Formula & Space group & Case & measured & Method & Surface energy per unit area [J/m^2] \\
\hline
europium dicarbide (EuC$_2$) & I4/mmm, tetragonal & (101)-oriented surface, outermost layer a half-occupied layer of C, subsurface a half-occupied layer of C and Eu & - & r2SCAN & 1.4 \\
(010) BaMg$_2$Ti$_2$O$_7$ surface & Imm2, orthorhombic & outermost layer a half-occupied layer of BaO, subsurface TiO$_2$ & - & r2SCAN & 1.4 \\
NdRu2Ge2(103) surface & I4/mmm, tetragonal & top layer Ru, then Ge & - & r2SCAN & 1.5 \\
aluminium selenate (Al$_2$(SeO$_4$)$_3$) & R$\bar{3}$, rhombohedral & (10$\bar{1}$4)-oriented surface, outermost layer O, subsurface O and AlO & - & r2SCAN & 0.6 \\
(010) Ti$_3$GeC surface & Cmcm, orthorhombic & outermost layer a half-occupied layer of Ge, subsurface 2 Ti & - & r2SCAN & 2.1 \\
CuPdRhS4 & Imma & (011) surface, ending in half a plane of Pd over Cu & - & r2SCAN & 0.8 \\
(100) CsSb$_2$F$_7$ surface & C2/c, monoclinic & outermost layer a half-occupied layer of F, subsurface SbF & - & r2SCAN & 0.2 \\
(010) GaAlS$_3$ surface & Cc, monoclinic & outermost layer GaAlS$_3$, subsurface GaAlS$_3$ & - & r2SCAN & 0.5 \\
palladium (Pd) & - & (100)-oriented surface, outermost layer Pd, subsurface Pd & Pd (fcc, Fm-3m): mean surface energy = 2.1 J/m² & r2SCAN & 1.8 \\
(010) Ba$_2$LaTaO$_6$ surface & P2$_1$/c, monoclinic & outermost layer O, subsurface O and Ba$_2$LaTaO$_2$ & - & r2SCAN & 1.0 \\
Pd4Se & P-421c & (102) surface, ending in Pd over Se & - & r2SCAN & 1.1 \\
(100) PtPb$_3$Bi surface & P4$_2$/mnm, tetragonal & outermost layer Bi, subsurface Pb & - & r²SCAN+rVV10 & 0.5 \\
(010) Ba$_7$In$_2$Se$_6$F$_8$ surface & C2/m, monoclinic & outermost layer Ba$_7$In$_2$Se$_6$F$_8$, subsurface Ba$_7$In$_2$Se$_6$F$_8$ & - & r2SCAN & 0.6 \\
(110) Sr$_3$Cu$_2$O$_5$ surface & Immm, orthorhombic & outermost layer a half-occupied layer of O, subsurface Sr$_3$Cu$_2$O$_3$ & - & r2SCAN & 1.0 \\
SnTa2O6 & C2/c & (001) surface, ending in O over O and O & - & r2SCAN & 0.9 \\
(010) ScSn$_3$ surface & Cmcm, orthorhombic & outermost layer 2 Sn, subsurface Sc & - & r2SCAN & 0.6 \\